Calculated properties

* LuGaAl2O6 (R3), +2.4% biaxial strain in the (10-10) plane, other dimensions held: DFT-PBE me* 0.34 m_e
* perovskite Ti3AlN: DFT-PBEsol E_form -1.1 eV/atom
* MgScGaSnN4 (Pm), +3.6% biaxial strain in the (100) plane, other dimensions held: DFT-PBEsol calculated minimum vertical band gap 0.949 eV
* Bi2Mn2O3Se2 (I4/mmm), +1% uniaxial strain along [100]: DFT-PBE (remark: not the ground state) magnetic moment 1.0 μB/atom
* Mn2Fe2PtNi5 (P4mm), +0.5% uniaxial strain along [001]: RPBE density of states within about 0.2 eV of the Fermi energy 0.977 states/eV per atom, electron spin polarization in an energy window around EF -47.00 %, maximum spin magnetic moment on a single atom 3.467 Bohr magnetons
* Mg2CdZnO4 (P4mm): SevenNet-l3i5 (machine-learned potential) G_Hill 46.70 GPa, Young's modulus (Voigt–Reuss–Hill average) 125.0 GPa, C11 256.3 GPa, C12 90.38 GPa, C13 116.6 GPa, C33 116.4 GPa
* Ca2ZnO2Cl2 (I4/mmm): SevenNet-0 (machine-learned potential) (remark: without LO-TO splitting) top zone-centre optical mode 582 cm⁻¹
* thortveitite-type indium pyrosilicate: PBE+D3 calculated band-gap energy 2.7 eV